Simulation summary

formula & space group & system & functional & remark & energy of formation [eV] \\
\hline
CaRh$_3$O$_4$ & Pm$\bar{3}$n & neutral oxygen vacancy defect, 32-atom supercell, elemental reference states & LDA & doubtful: it includes the strain energy of another functional's geometry & 4.52 \\